{"formula": "gaseous MoO2F", "case": "10 Pa in 100 Pa of N2", "xc": "unimolecular rate theory on ωB97M-V//PBE0-D3(BJ)", "remark": "this method missed its lab check on main-group rates", "decadic logarithm of the maximum total rate coefficient for single-step unimolecular decomposition in s⁻¹ at 100 °C": -65.1, "decadic logarithm of the maximum total rate coefficient for single-step unimolecular decomposition in s⁻¹ at 200 °C": -48.5, "decadic logarithm of the maximum total rate coefficient for single-step unimolecular decomposition in s⁻¹ at 300 °C": -37.8, "decadic logarithm of the maximum total rate coefficient for single-step unimolecular decomposition in s⁻¹ at 400 °C": -30.4}
{"formula": "monoclinic (P21/c) HfO2 with Ce on 6.25% of the cation sites", "case": "clamped to the polar phase's (111) plane at -2% biaxial strain, in its own lowest orientation, one quasi-random Hf30Ce2O64 cell", "xc": "GGA-PBEsol", "remark": "not checked against measurements; the monoclinic phase is strongly distorted", "ΔE relative to the polar Pca2_1 film [meV per formula unit]": 7.2}
{"formula": "the reaction CHCHCHC* → CCHCHC* + H* on Si-terminated C54-TiSi2(111)", "xc": "harmonic transition-state theory on optB88-vdW//rev-vdW-DF2", "remark": "the same calculation in rev-vdW-DF2 missed its lab check on barriers; the surface itself rearranges", "log10 of the forward rate constant in s⁻¹ at 200 °C": 2.5, "log10 of the forward rate constant in s⁻¹ at 300 °C": 4.5, "log10 of the forward rate constant in s⁻¹ at 400 °C": 5.9, "log10 of the site-normalized backward rate constant in s⁻¹ at unit coverages, 300 °C": 6.5}
{"formula": "gas-phase reaction GeH3(NiPr2) → GeH2 + HNiPr2", "xc": "transition-state theory on CCSD(T)//PBE0-D3(BJ)", "remark": "not checked against measurements", "log10 of the high-pressure-limit rate constant in s⁻¹ at 200 °C": -10.2, "log10 of the high-pressure-limit rate constant in s⁻¹ at 300 °C": -6.1, "log10 of the high-pressure-limit rate constant in s⁻¹ at 400 °C": -3.2}
{"formula": "dissociation of adsorbed AlHBr2 into AlHBr* and Br* on Al-terminated Al3Ti(110)", "xc": "optB88-vdW//rev-vdW-DF2", "remark": "the same calculation in rev-vdW-DF2 missed its lab check; the top lies below the separated reactants or products", "activation barrier relative to the adsorbed reactant [eV]": 0.26, "transition-state energy relative to the gas-phase reactant [eV]": -1.80}
{"formula": "amorphous SiO2 with 4.1 OH per nm²", "case": "reaction O-H* + Hf(NMe2)4 → O-Hf(NMe2)3* + HNMe2 (Hf(NMe2)4 = tetrakis(dimethylamido)hafnium) at a full inhibitor layer of trimethoxy(phenyl)silane (bound by SiPh(OMe)3 + H* → SiC8H11O2* + CH4O; 2.1 per nm²), less one molecule per cell,, 1.45 nm² cell, gas at 10 Pa", "xc": "transition-state theory on HSE06-D3(BJ)//r2SCAN+rVV10", "remark": "not checked against measurements; one patch of a glass that a learned potential made; the reference layer relaxed to a lower form; the slab has a lower form; with estimated vibrations", "Arrhenius activation energy of the gaseous product's desorption step, 250 °C [eV]": 0.47, "log10(k_des/s⁻¹) of the gaseous product at 250 °C": 11.4}
{"formula": "a rearranged form of fluorinated wurtzite ZnO(10-10), with F, after adsorbing 3.0 HF per nm²", "case": "1.34 nm² cell", "xc": "r2SCAN+rVV10", "remark": "a rebuilt layer, which a real surface needn't reach", "shift of the vacuum level from the unmodified surface, relative to the potential deep in the slab [eV]": -0.51}
{"formula": "protonolysis reaction AlCl3 + HN(CH3)2 → Al(N(CH3)2)Cl2 + HCl in the gas phase", "xc": "r2SCAN-D4//ωB97X-D3(BJ)", "ΔH_rxn at 298 K [kJ/mol]": 52.2}
{"formula": "wurtzite AlN", "sg": "P63mc", "case": "P on Al's site, charge -1, spin 1/2, about Cs symmetry, nucleus: N with 3 Al at 1.82 to 1.83 Å, 2.52 Å from the atom with the most spin", "xc": "HSE", "remark": "this charge is never the stable one", "atomic p spin population ρp (PAW sphere) [electrons]": 0.107}
{"formula": "bare W(110) slab", "case": "bis(tert-butylimido)bis(dimethylamido)molybdenum adsorbed on a full inhibitor layer of butanethiol (bound by BuSH → C4H9* + S* + ½ H2; 2.7 per nm²), 1.48 nm² cell, gas at 10 Pa", "xc": "transition-state theory on r2SCAN+rVV10", "remark": "not checked against measurements; the inhibitors move aside, over an unknown barrier; with estimated vibrations", "log10 θeq of the intact molecule at 250 °C, neglecting reactions": -8.2}
{"formula": "gas-phase reaction e + SiClBrI → SiClI + Br⁺ + 2e", "xc": "CCSD(T)//ωB97X-D3(BJ)", "remark": "not checked against measurements", "0 K thermochemical threshold energy [eV]": 13.82}
{"formula": "β-Si3N4(0001) with 6.0 OH and 6.0 NH per nm²", "case": "reaction O-H* + Hf(MeCp)2Me(OMe) → O-Hf(MeCp)2Me* + MeOH (Hf(MeCp)2Me(OMe) = methoxo(methyl)bis(methylcyclopentadienyl)hafnium), 1.50 nm² cell", "xc": "r2SCAN+rVV10", "remark": "this method missed its lab check on barriers; the slab has a lower form", "ΔE‡ (from the adsorbed state) [eV]": 0.78, "ΔE‡ relative to the separated reactants [eV]": -0.33}